($\bar{1}$11) facet of monoclinic HfO$_2$ bearing 2.3 terminal and 2.3 bridging hydroxyl (OH) groups per square nanometer, reaction Ru(tmm)(CO)3 → Ru(tmm)(CO)2* + CO (Ru(tmm)(CO)3 = tricarbonyl(trimethylenemethane)ruthenium), lateral cell area 1.31 nm², under 10 Pa of gas by transition-state theory on rev-vdW-DF2//r2SCAN+rVV10 (remark: this method missed its lab check on sticking probabilities) -> Arrhenius activation energy of the reaction from the adsorbed state at 250 °C 1.46 eV, log10 of the forward rate constant from the adsorbed state (s⁻¹) at 250 °C -1.0, log10 of the back-reaction rate constant in s⁻¹ at 250 °C 10.3, log10 of the reaction probability per impingement at T = 250 °C -13.4
bare tungsten(110), reaction [C4H9S]* + SiH2I2 → I* + [C4H9S]SiH2I* at a full inhibitor layer of butanethiol (bound by BuSH → C4H9S* + ½ H2; 6.1 per nm²), less one molecule per cell,, lateral cell area 1.48 nm², under 10 Pa of gas by transition-state theory on optB88-vdW//r2SCAN+rVV10 (remark: not checked against measurements; a product has no bond to the surface, and might desorb; from a constrained structure, not a true saddle; other bonds change too; the reference layer relaxed to a lower form; the top may be a constrained point on the way into the layer; with estimated vibrations) -> log10 of the site-normalised net rate (s⁻¹) at 250 °C, parallel reactions not considered 1.8, log10 of the site-normalised net rate (s⁻¹) at 400 °C, parallel reactions not considered 1.4, log10 of the site-normalised net rate (s⁻¹) at 550 °C, parallel reactions not considered 0.5
bare ruthenium(0001), reaction Ir(MeCp)(chd) → C12H14Ir* + H* (by C-H scission; Ir(MeCp)(chd) = (1,3-cyclohexadiene)(methylcyclopentadienyl)iridium), 1.01 nm² supercell by rev-vdW-DF2//r2SCAN+rVV10 (remark: r2SCAN+rVV10 missed its lab check on barriers; a higher saddle may lie on the way; crowded by its periodic images) -> ΔE$_{TS}$ (vs. separated reactants) -2.18 eV
amorphous Al$_2$O$_3$ with 7.2 OH/nm², H2 adsorbed on a full inhibitor layer of 1-octanethiol (bound by OctSH + OH* → C8H17S* + H2O; 4.5 per nm²), 1.11 nm² supercell by optB88-vdW//r2SCAN+rVV10 (remark: r2SCAN+rVV10 missed its lab check on layers' densities and losses; one patch of a glass that a learned potential made; the slab has a lower form) -> adsorption energy of the intact molecule, negative when bound -0.08 eV
bare TiN(100) surface, reaction Ru(cymene)(chd) → Ru(cymene)* + chd* (Ru(cymene)(chd) = (1,3-cyclohexadiene)(p-cymene)ruthenium) at a full inhibitor layer of aniline (bound by aniline → C6H6N* + ½ H2; 4.5 per nm²), lateral cell area 1.78 nm², under 10 Pa of gas by transition-state theory on optB88-vdW//r2SCAN+rVV10 (remark: not checked against measurements; a surface atom is drawn up, over an unknown barrier; from a constrained structure, not a true saddle; the final products' energy is unknown; with estimated vibrations) -> log10 of the site-normalised net rate (s⁻¹) at 150 °C, parallel reactions not considered -64.9, log10 of the site-normalised net rate (s⁻¹) at 250 °C, parallel reactions not considered -53.0, log10 of the site-normalised net rate (s⁻¹) at 350 °C, parallel reactions not considered -44.8
clean distorted cubic-phase TaN(100), reaction Ru(dmbd)(CO)3 → Ru(dmbd)(CO)2* + CO* (Ru(dmbd)(CO)3 = tricarbonyl(2,3-dimethylbutadiene)ruthenium), 1.54 nm² supercell by RPBE//r2SCAN+rVV10 (remark: not checked against measurements; a structure isn't fully relaxed; its electronic state is in doubt; the ideal slab's distortion is peculiar to this cell) -> ΔE$_{rxn}$ (separated reactants → adsorbed products, surface annealed) -0.33 eV
Cu2O(100) with 5.6 bridging OH per nm² (a model of copper's native oxide), carrying the product of Ru(cymene)(chd) → C16H21Ru* + H* (by C-H scission, and then H2O leaves to the gas, taking the surface's OH with it), reaction Ru(cymene)(C6H7)* + H2 → Ru(C6H7)(H2)* + cymene (with the co-reactant's H-H bond parted), 1.43 nm² cell by optB88-vdW//r2SCAN+rVV10 (remark: not checked against measurements; a lower path may exist; from a constrained structure, not a true saddle; the precursor's own reaction is doubtful) -> ΔE$_{TS}$ (vs. separated reactants) 1.34 eV
bare molybdenum(110), MoO2Cl2 adsorbed on a full inhibitor layer of 1,3-diisopropylimidazol-2-ylidene (bound by IiPr → C9H15N2* + ½ H2; 2.0 per nm²), 1.54 nm² supercell by optB88-vdW//r2SCAN+rVV10 (remark: not checked against measurements; the adsorbed precursor is ionized, so this holds only at about one per cell; the reference layer relaxed to a lower form) -> adsorption energy of the intact molecule, negative when bound -1.45 eV